initially bare Si(111), with adatoms and rest atoms (2×2), after adsorbing 15.6 H per nm², removal of one surface atom as SiH3(g), 1.53 nm² cell; RPBE//r²SCAN+rVV10 (remark: not checked against measurements; a rebuilt layer, which a real surface needn't reach; an upper bound); E_rem, lowest value among the sites found, any ligands sourced from the surface 2.27 eV
monoclinic HfO2(-111) hydroxylated to 2.3 bridged and 2.3 terminal OH groups/nm², Hf atom (bonded to 4 N and C, and to 2 O of the surface) of intact adsorbed Hf(NEtMe)4, coverage 0.76 × 10¹⁴ cm⁻²; HSE06 ΔSCF on r²SCAN+rVV10 geometries (remark: its lab check passed, but had no case like this; less sure for a transition metal in a compound); Hf 4f7/2 binding energy shift relative to the substrate peak -0.38 eV
silicon dangling bond (three carbon neighbors) with added fluorine near the interface between SiO2 and the polar faces of 4H-SiC (model 2), in the 4H-SiC, 0.8 Å away from interface 1 with SiO2, Si face (0001); HSE06 (remark: one site in one model; the site was built around H, so may be tight; a lower structure may be missing; not checked against measurements); energy of the passivation reaction with atoms taken from or returned to F2 molecules, for a Fermi level in the middle of the 4H-SiC band gap (negative when exothermic) -5.03 eV; passivation reaction energy (negative if exothermic) from HF, releasing 1/2 H2 (Fermi level at mid-gap of 4H-SiC) -2.12 eV
one oxygen atom introduced into the amorphous Ti37Al27C36 structure, in one cell, at the highest saddle of the easiest endless path, with nearby atoms Al 1.75, Al 1.79, Ti 1.98 Å away, without zero-point energy; r2SCAN (remark: not checked against measurements; for H in metallic glasses such barriers are mostly above the measured ones; a learned potential made the glass); activation energy Qp for permeation from gaseous triplet O2 on a per-atom basis -3.20 eV; Ea for diffusion 1.97 eV
SiCl2I2 adsorbed on Si-terminated ZrSi2(021) (axes c < a < b); detailed balance with unit sticking on rev-vdW-DF2 (remark: this method missed its lab check on binding energies); log10 of the desorption rate constant in s⁻¹ at 200 °C 8.7; log10 of the desorption rate constant in s⁻¹ at 300 °C 9.9; log10 of the desorption rate constant in s⁻¹ at 400 °C 10.8
wurtzite AlN doped with 16.7% La on the cation sites, (0001) film, εxx = εyy = -2%, single SQS cell (Al40La8N48), lowest unconstrained switching pathway found, 48 f.u. switched; r²SCAN+rVV10; volume per cation site (TS) 23.47 Å³; ratio of lattice constants c/a at the transition state 1.685; calculated electronic band gap (at the transition state) 2.7 eV
first-order saddle point on the gas-phase ligand-exchange pathway from SiCl4 + AlH3 to SiHCl3 + AlH2Cl, step 2 of 2 on the singlet surface; ωB97X-D3(BJ); distance between the Al and Cl atoms that become bonded in the reaction 2.24 angstrom; Al-Cl MBO (bond formed on reaction) 0.71
reaction CoCp(CO)* → Co(Cp)* + CO* on Si-terminated CoSi2(111); optB88-vdW//rev-vdW-DF2 (remark: this method puts whole depositions too far uphill); ΔrE for separately adsorbed species -0.86 eV
amorphous In-Ga-Zn oxide (In:Ga:Zn = 1:3:2), Zn atom (bonded to 5 O; 3.36 Å from the defect) at an O vacancy holding one H (charge -1; as H on metal; the missing O was bonded to 3 Ga; nearest metals Ga at 1.4 Å, In at 2.1 Å, Zn at 2.4 Å, Ga at 3.3 Å and Ga at 3.4 Å); r2SCAN (remark: not checked against measurements; a learned potential made the glass; metals trap two of the electrons, and in HSE06 such forms are almost never as stable as charge +1; without the cell's charged background, about 0.2 eV higher per unit of positive charge; with the core hole its sign may differ); ΔEB(Zn 1s, initial state) with respect to the pristine-film Zn average -0.47 eV; defect-induced initial-state shift in the Zn 1s binding energy of the same atom -0.19 eV
Pca2₁ Hf0.5Zr0.5O2 with 6.25% Ge on the cation sites, biaxially strained (+1%) (001) film, single Hf15Zr15Ge2O64 SQS, coherent polarization reversal by exchange of the polar and nonpolar spacer layers; r2SCAN (remark: the same calculation in r2SCAN+rVV10 missed its lab check; real films switch at far lower fields); intrinsic switching field from the maximum slope of the energy path, forward 19.9 MV/cm; backward intrinsic coercive field (maximum-slope estimate from the switching path) 21.3 MV/cm
iron adatom on a free-standing trigonal-prismatic (2H) WSe2 monolayer; HSE06 (remark: such sites, shapes and spins missed their lab check); Δz of Fe above the outermost atomic plane (q = 0) 1.63 angstrom; Bader (QTAIM) charge of the Fe atom, q = 0 0.38 e; overall spin moment when the charge is -1 3 μB; Fe–Se bond length to the nearest neighbor (q = -1) 2.51 angstrom; Δz of Fe above the outermost atomic plane (q = -1) 1.63 angstrom; Bader (QTAIM) charge of the Fe atom, q = -1 0.27 e
C2H6 on O-terminated TiN(111), with 1 ML O in the next-layer N sites and 1/3 of the O atoms capped by H, intact molecule, surface coverage 1.08 nm^-2; rev-vdW-DF2 (remark: not checked against measurements; an idealized termination); adsorption energy (negative if bound) -0.25 eV
layer of (001)-oriented m-HfO2 with an amorphous SiO2 underlayer, O atom (bonded to 1 H at 0.97 Å and 2 Si at 1.74 to 1.75 Å; bonded to the added H; 6.3 Å into the amorphous SiO2 from the interface) at interstitial H (charge +1; 6.7 Å into the amorphous SiO2 from the interface) in a stack; PBEsol ΔSCF on HSE06 geometries (remark: atoms' shifts narrowly missed their lab check; one small model of the interface; includes this model's interface dipole); EB(O 1s) − mean EB(O 1s, interior of defect-free monoclinic HfO2) 5.63 eV; initial-state term of ΔEB(O 1s) relative to the mean EB inside defect-free monoclinic HfO2 3.65 eV; final-state relaxation contribution to the O 1s BE shift relative to the average for atoms inside pristine monoclinic HfO2 1.98 eV
cubic BAs, substitutional antimony impurity at the boron site (Sb_B), q = +2, defect density 1×10²⁰ cm⁻³, RTA at 300 K, without phonon-carrier scattering; PBEsol (partly with r²SCAN force constants) + T-matrix and Boltzmann transport (remark: the same calculation in r2SCAN missed its lab check on dopants that give free carriers; from a small supercell, whose images affect the defect strongly); phonon frequency at 50% thermal conductivity accumulation 4.4 THz; MFP below which phonons contribute 50% of the lattice thermal conductivity 230 nm
bare C54-TiSi2(001), surface Ti atom (bonded to 10 Si, and to Ru of the adsorbate; 2.1 Å below the adsorbate-free surface's top heavy atom) beside reacted RuO4 (split into O3Ru (on Si and Ti) and O (on Si and Ti)), coverage 0.64 per nm²; r²SCAN+rVV10 (remark: the thin slab distorts; the surface is metastable, as it has a lower form; other products may be lower); shortest Ti–Si bond 2.62 angstrom; max. Ti-Si bond distance 3.06 angstrom; substrate–adsorbate bond distance d(Ti–Ru) 3.43 angstrom
model 4 of the SiO2/Si(001) interface, Si dangling bond (backed by three Si, a model of the Pb1 centre) near the interface, 0.8 Å from interface 2 on the Si side; HSE06 (remark: one site in one model; this method failed its lab check); charge transition level above the Si VBM for 0 → -1, at the fixed geometry of the initial charge state 1.33 eV; E_relax after vertical transition (0 → -1) 0.30 eV; charge transition level above the Si VBM for -1 → 0, at the fixed geometry of the initial charge state 0.59 eV; E_relax after vertical transition (-1 → 0) 0.44 eV; total mass-weighted displacement, 0/-1 3.1 amu^½ Å
alpha-quartz SiO2 (P3221, no. 154), zirconium–vacancy defect pair (Zr_Si–V_O), charge +1, spin 1/2, about C1 symmetry, nucleus: Si with 3 O at 1.58 to 1.59 Å, with the most spin; HSE06 (remark: this charge is never the stable one; the isotropic part lacks core polarization); ²⁹Si principal hyperfine coupling constant (smallest in magnitude) -346 MHz; ²⁹Si A-tensor principal component of second-largest magnitude -346 MHz; largest-magnitude principal value of the ²⁹Si hyperfine tensor -441 MHz
NiAl (CsCl prototype), Σ5 (310)[001] symmetric tilt GB, Ru on Al site, 0.78 nm² per solute atom; PBEsol (remark: not checked against measurements); Rice-Wang strengthening energy per solute atom (positive = strengthening, negative = embrittling), solute in its most stable site on either fracture surface 0.26 eV
bare W(110), reaction C2H3O2* → C2H3O* + O* at a full inhibitor layer of acetic acid (bound by AcOH → C2H3O2* + ½ H2; 7.4 per nm²), 1.48 nm² cell; optB88-vdW//r²SCAN+rVV10 (remark: r2SCAN+rVV10 missed its lab check on layers' densities and losses); energy barrier to reaction 2.17 eV
gas-phase dissociative ionization e⁻ + TiCpH2 → TiCpH⁺ + H + 2 e⁻; CCSD(T)//ωB97X-D3(BJ) (remark: not checked against measurements); thermodynamic energy threshold E_thr at 0 K 9.16 eV
Y+Nb co-substituted HfO2 with the tetragonal P42/nmc structure (cation-site fractions: 12.5% Y, 12.5% Nb), stress-free, Hf24Y4Nb4O64 SQS supercell, one configuration; r²SCAN+rVV10 (remark: the tetragonal cell is distorted, and is tetragonal only on average); theoretical density 9.345 g/cm³; effective polar phonon frequency 224 cm^-1
gas-phase reaction Ni(dmap)2 + H → Ni(CH3N(CH3)CHCH(CH3)O)(dmap) + H2, dmap: 1-dimethylamino-2-propoxide; ωB97M-V//ωB97X-D3(BJ) (remark: spin-contaminated); ratio of the Eckart tunneling-corrected to the uncorrected rate constant for the highest TS at 100 °C 3.2; ratio of the Eckart tunneling-corrected to the uncorrected rate constant for the highest TS at 200 °C 2; ratio of the Eckart tunneling-corrected to the uncorrected rate constant for the highest TS at 300 °C 1.6; ratio of the Eckart tunneling-corrected to the uncorrected rate constant for the highest TS at 400 °C 1.4
gaseous Te(SMe)2⁺, doublet, cation of: bis(methanethiolato)tellurium; ωB97X-D3(BJ); Hirshfeld charge on Te 0.52 e; Hirshfeld charge on each methanethiolato ligand 0.24 e; Hirshfeld atomic spin population of tellurium 0.58; Hirshfeld spin population on each methanethiolato ligand 0.22
gas-phase TS for protolytic formation of Ga(NH2NH)(C2H5)2 from Ga(C2H5)3 and N2H4 with release of C2H6, on the singlet potential energy surface; ωB97X-D3(BJ); incipient H–C bond distance 1.42 angstrom; MBO of the forming H–C bond 0.43